DFT results

[r²SCAN] FeSiAsP (Pnma), (100) surface, no spin: ionization energy = 5.3 eV
[HSE06+D3] calcium bismuth sulfide Ca4Bi2S7 (No. 166): volume = 23 Å³/atom
[derived from HSE06, and from the study of a defect (r2SCAN+rVV10, against HSE06's band edges, with one trapped carrier's self-interaction removed)] IPZn2 (No. 33), Li_Zn center: distance of the dopant's acceptor level from the nearer band edge = 0.76 eV
[r²SCAN] Ag2As2CuKNa2 (No. 12): net moment = 0.0 μB/atom
[r²SCAN] vanadium boride V3B4 (No. 71), (110)-oriented surface: surface energy = 3.2 J/m2
[r²SCAN] half-Heusler PtSbSc (No. 216), elements: metals: energy of the cheapest swap of two unlike atoms = 4.89 eV
[r2SCAN+U] Mn7O48Se8Sr8Ta (No. 5): shear modulus = 55 GPa, Young's modulus = 142 GPa
[r2SCAN+rVV10] nitronium nitrate (N2O5): bulk modulus = 27 GPa
[RPBE] lanthanum bismuth telluride La4Bi3Te (No. 139), (001)-oriented surface (remark: on the La2BiTe side of (001), next to Bi and La, at a higher saddle than the lowest, with the bond at 1.28 Å): transition-state energy for splitting N2 in RPBE = 2.37 eV
[r²SCAN] B6N6Zn (No. 2): energy of formation = -1.2 eV/atom
[r²SCAN] Sc-W-Al compound Sc2WAl3 (No. 63), (101)-oriented surface: surface energy = 1.8 J/m2
[r²SCAN] IN3Sb12Zr20 (No. 162): energy of formation = -1.0 eV/atom
[r²SCAN] strontium yttrium zirconium nitride SrY2Zr6N9 (No. 164): density = 6.64 g/cm³, energy above competing phases = 6 meV/atom, cohesive energy = 6.72 eV/atom, states at Fermi level = 0.24 per eV per atom
[HSE06] actinium bismuth aluminum oxide AcBiAl2O6 (No. 146): energy of formation = -2.7 eV/atom
[r²SCAN] Pt2ThO4 (I41/a): bulk modulus = 203 GPa
[r²SCAN] scandium thorium hafnium nitride Sc6ThHf7N14 (No. 148), (2-1-13)-oriented surface: surface energy = 1.6 J/m2
[r²SCAN] Ta-Ni-Os-Rh compound Ta2NiOs3Rh2 (No. 115), (111)-oriented surface, without spin polarization: surface energy = 3.0 J/m2
[r2SCAN+rVV10] cesium scandium oxide CsScO2 (No. 129): volume = 19 Å³/atom
[r2SCAN+rVV10] cesium lanthanum palladium telluride CsLa3Pd2Te3 (No. 164): energy of formation = -1.4 eV/atom
[r²SCAN] Pd-Au-In compound Pd2AuIn (No. 139), (112)-oriented surface: surface energy = 1.1 J/m2
[r²SCAN] L12 Cu3Pd: bulk modulus = 169 GPa
[r²SCAN] CoN2Se2Zr2(0001) (No. 166): ionization energy = 4.7 eV
[r²SCAN] holmium gallium oxide HoGaO3 (No. 206), (110)-oriented surface: surface energy = 1.5 J/m2
[r2SCAN+rVV10] lithium zinc selenide Li2ZnSe2 (No. 25), (101)-oriented surface (remark: may be polar): surface energy = 0.6 J/m2
[HSE06] Dy3CdO2(BH4)2Br3F2 (P3) (remark: 4f levels left out): calculated least direct gap = 3.43 eV
[r²SCAN] Li-Cu compound LiCu3 (No. 59), (121)-oriented surface: work function = 3.9 eV
[r²SCAN] zinc palladium telluride Zn15PdTe15 (No. 25): net moment = 0.0 μB/atom
[r²SCAN] ordered Mg0.5Zn0.5Rh2Te (No. 99): volume = 20 Å³/atom
[r²SCAN] ruthenium tantalum oxide RuTaO4 (No. 113): energy of formation = -2.2 eV/atom
[HSE06, as a correction to r2SCAN+rVV10] Ba4F2Hf3O9(001) (No. 129), against: CdTe: ionisation energy by HSE06 = 4.30 eV, electron affinity by HSE06 = -0.57 eV
[r²SCAN] bismuth gold oxide BiAu3O6 (No. 160), (0001)-oriented surface (remark: may be polar): surface energy = 0.1 J/m2
[HSE06] As2O5Ti (No. 5): calculated band gap = 4.4 eV